DFT results

Q: What does r²SCAN+rVV10 give for a 5-layer stack of WSe2 in AbA BcB CaC AbA CaC stacking (atomic planes listed from the bottom, A/B/C for anions and a/b/c for cations)?
A: The lattice constant (fixed at the lone layer's) is 3.303 Å, the electrostatic potential step (vacuum above minus below) is -97.9 mV and the out-of-plane 2D polarization (positive upward) is -0.867 pC/m.

Task: estimate the r²SCAN+rVV10 result for an antiparallel two-layer stack whose upper SnSe2 layer glides over the lower ZrSe2 layer from AbC AcB to AbC BaC stacking order (atomic planes listed from the bottom, A/B/C for anions, layers strained to share one in-plane unit cell) (remark: not checked against measurements).
Answer: lattice constant 3.804 Å, biaxial strain of the ZrSe2 layer 0.32 %, biaxial strain of the SnSe2 layer -0.32 %, change in the electrostatic potential step (vacuum above minus below) -103.6 mV, switchable 2D polarization (half the magnitude of the change in the vertical dipole per area) 0.459 pC/m and interlayer binding energy (in AbC AcB stacking) 16.77 meV/Å²